Simulation summary

We ran PBEsol on r2SCAN geometries on vacancy-assisted Sn migration in CMo (No. 187) (substitutional on the Mo site, paired with a Mo vacancy, chemical potentials limited by the elemental phases or spontaneous vacancy formation, competing compounds neglected) (remark: the same calculation in r2SCAN missed its lab check; diffusion in real samples may be far faster) and found that its activation energy of diffusion with equilibrium vacancies (Mo-rich) is 9.08 eV and its activation energy of diffusion with equilibrium vacancies (C-rich) is 8.63 eV.

When vacancy-assisted Rh migration in Al3Ni2 (No. 164) (substitutional on the Al site, paired with an Al vacancy, chemical potentials limited by the elemental phases or spontaneous vacancy formation, competing compounds neglected) is calculated with optB86b-vdW on r2SCAN geometries (remark: the same calculation in r2SCAN missed its lab check; diffusion in real samples may be far faster), the activation energy of diffusion with equilibrium vacancies (Ni-rich) is 2.87 eV and the activation energy of diffusion with equilibrium vacancies (Al-rich) is 3.90 eV.

When vacancy-assisted Sc migration in Mo (No. 229) (substitutional on the Mo site, paired with V_Mo) is calculated with PBEsol on r2SCAN geometries (remark: the same calculation in r2SCAN missed its lab check on differences between solutes), the activation energy of diffusion with equilibrium vacancies is 4.22 eV and the activation energy of diffusion at a fixed vacancy concentration is 1.24 eV.

When vacancy-assisted Be migration in Nb (No. 229) (substitutional on the Nb site, paired with V_Nb) is calculated with PBEsol on r2SCAN geometries (remark: the same calculation in r2SCAN missed its lab check on differences between solutes), the activation energy of diffusion with equilibrium vacancies is 3.40 eV and the activation energy of diffusion at a fixed vacancy concentration is 0.54 eV.

We ran RPBE on r2SCAN geometries on vacancy-assisted La migration in AlSc (No. 221) (from La_Al plus V_Al, ground-state pair has La moved to the Sc sublattice, rich-limit chemical potentials from the elements or vanishing vacancy formation energy, competing compounds neglected) (remark: the same calculation in r2SCAN missed its lab check; the whole cell distorts, so it may depend on the cell's size; may not be converged with the cell's size; an upper bound; diffusion in real samples may be far faster) and found that its activation energy of diffusion with equilibrium vacancies (Sc-rich) is 2.05 eV and its activation energy of diffusion with equilibrium vacancies (Al-rich) is 2.91 eV.

When vacancy-assisted In migration in Hf (No. 194) (substitutional on the Hf site, paired with V_Hf) is calculated with RPBE on r2SCAN geometries (remark: the same calculation in r2SCAN missed its lab check on differences between solutes), the activation energy of diffusion with equilibrium vacancies is 3.05 eV and the activation energy of diffusion at a fixed vacancy concentration is 0.80 eV.

When Ga migration by the vacancy mechanism in Re (P63/mmc) (on Re's site, paired with a vacancy of Re) is calculated with PBEsol on r2SCAN geometries (remark: the same calculation in r2SCAN missed its lab check on differences between solutes), the activation energy of diffusion with equilibrium vacancies is 5.02 eV and the activation energy of diffusion at a fixed vacancy concentration is 1.53 eV.

When vacancy-assisted In migration in AlCV2 (No. 194) (substitutional on the Al site, paired with V_Al) is calculated with RPBE on r2SCAN geometries (remark: the same calculation in r2SCAN missed its lab check; diffusion in real samples may be far faster), the activation energy of diffusion with equilibrium vacancies (against bulk Al) is 3.22 eV.

When vacancy-assisted Cd migration in AlRu (No. 221) (substitutional on the Ru site, paired with a Ru vacancy, chemical potentials limited by the elemental phases or spontaneous vacancy formation, competing compounds neglected) is calculated with PBEsol on r2SCAN geometries (remark: the same calculation in r2SCAN missed its lab check; an upper bound; diffusion in real samples may be far faster), the activation energy of diffusion with equilibrium vacancies (Ru-rich) is 4.05 eV and the activation energy of diffusion with equilibrium vacancies (Al-rich) is 2.80 eV.

When La migration by the vacancy mechanism in TaC (Fm-3m) (on Ta's site, paired with a vacancy of Ta, rich limits set by the pure elements or spontaneous vacancies, ignoring other compounds) is calculated with optB86b-vdW on r2SCAN geometries (remark: the same calculation in r2SCAN missed its lab check; diffusion in real samples may be far faster), the activation energy of diffusion with equilibrium vacancies (Ta-rich) is 8.09 eV and the activation energy of diffusion with equilibrium vacancies (C-rich) is 7.49 eV.